First-principles data

compound & symmetry & system & method & mean distance to the nearest neighbour [Å] & shortest distance from P to its first shell of neighbours [Å] & longest distance from P to its first shell of neighbours [Å] \\
\hline
Al$_2$GaP$_3$ & #9 & +3% biaxial strain in (001), no Poisson relaxation & PBEsol & 2.389 & 2.386 & 2.423 \\